According to PBEsol, Ag2KPSe4 in No. 121 (remark: doubtful: the gap is so narrow that the bands may be inverted) has a hole conductivity effective mass (directional harmonic mean) of 0.452 mₑ. At the PET-OMat-S (machine-learned potential) level, Au2Br3Cs6I in No. 5 shows a formation energy from the elements of -1.35 eV per atom. According to HISS, CdMgP4Si2 in No. 82 (+2.4% biaxial strain in the (001) plane, other dimensions held) has a frequency of the lowest Γ-point optical mode (negative values denote imaginary frequencies) of 101.7 1/cm. At the HSE12s level, Al2InIr3 in No. 123 (on the lattice of Ni3InAl2) shows a D(E) averaged from about 0.2 eV below to about 0.2 eV above E_F of 0.154 states/eV per atom. According to HSE06, AuCsSeTeZn in No. 12 has a volumetric mass density of 5.998 g/cm³, an average nearest-neighbor distance of 2.760 Å, an a of 14.49 Å, a cell length b of 6.588 Å, a c-axis length of 7.007 Å and a β (conventional cell) of 94.96 deg. At the r²SCAN+D3(BJ) level, GaInSTe in No. 164 (-1.5% biaxial strain in the (0001) plane, other dimensions held) (remark: doubtful: differences from other cells or methods may come from unequal k-meshes, smearings or other settings; without LO-TO splitting) shows a highest phonon wavenumber at q = 0 (without LO–TO splitting) of 290 1/cm. According to PBEsol, Mg2N2Zr in No. 164 has a room-temperature resistivity of 18.1 micro-ohm cm. According to PBEsol, Mg2NbPd3 in No. 123 (+2% biaxial strain in the (100) plane) (remark: without LO-TO splitting) has a highest phonon wavenumber at q = 0 (without LO–TO splitting) of 274 1/cm.